Q: What does HSE06 give for AgMn3(CO3)4 [R32]?
A: The largest sphere-integrated Mn moment magnitude is 4.04 Bohr magnetons.

Q: What does r2SCAN give for Y4Mg3Ir [P4/mmm]?
A: The saturation magnetization is 0.030 T and the spin polarization P at the Fermi energy is 19 %.

Q: What does r2SCAN+rVV10 give for CaGe3Br8 [R-3m, no. 166]?
A: The ⟨q_Bader⟩(Ca) is 1.54 e, the ⟨q_Bader⟩(Ge) is 1.00 e and the ⟨q_Bader⟩(Br) is -0.57 e.

Q: What does HSE06 give for C8H12ClNO6 [P-1, no. 2]?
A: The theoretical minimum direct band gap is 5.06 eV and the theoretical Eg^SOC is 5.03 eV.

Q: What does r2SCAN give for NbPd2Al3 [P4/mmm, no. 123]?
A: The imaginary part of the dielectric constant due to interband transitions at 3 eV is 14 and the imaginary part of the dielectric constant due to interband transitions at 5 eV is 7.0.

Q: What does r2SCAN+U give for Ba2CrAmO6 [Fm-3m, no. 225]?
A: The E_f is -2.89 eV/atom.

Q: What does r2SCAN+rVV10 give for C19H13ClO [Pc, no. 7]?
A: The E_f is -0.03 eV/atom.

Task: estimate the r2SCAN+rVV10 result for Rb5TlI6 [C2/m, no. 12].
Answer: density of states effective mass for electrons 1.5 m₀, conduction band effective density of states Nc at 300 K 4.4e+19 cm⁻³, CB1–CB2 separation 0.24 eV, effective mass of holes 6.2 m₀, hole DOS mass mdh 6.3 m₀ and Nv at 300 K 4e+20 cm⁻³